First-principles data

Crystal, System, Functional, Remark, Si 2p E_B(defective) − E_B(pristine) in the initial-state picture for an atom 1.3 Å from the defect centre [eV], Si 2p E_B(defective) − E_B(pristine) in the initial-state picture for an atom 1.7 Å from the defect centre [eV], "Initial-state contribution to the Si 2p XPS binding-energy shift from the pristine crystal, averaged over 2 atoms 3.1 Å from the defect centre [eV]", "Initial-state contribution to the Si 2p XPS binding-energy shift from the pristine crystal, averaged over 2 atoms 3.3 Å from the defect centre [eV]", "Initial-state contribution to the Si 2p XPS binding-energy shift from the pristine crystal, averaged over 2 atoms 3.6 Å from the defect centre [eV]", Si 2p E_B(defective) − E_B(pristine) in the initial-state picture for an atom 3.7 Å from the defect centre [eV]
Si-I, "pair made of a N interstitial and Sn at a substitutional site, defect charge of +1", DFT-r2SCAN, such values missed their lab check; one k-point can split like atoms by about 0.3 eV; the frozen core may make Si's shifts 10 to 20% too large, 1.14, 1.23, 0.26, 0.29, 0.20, 0.79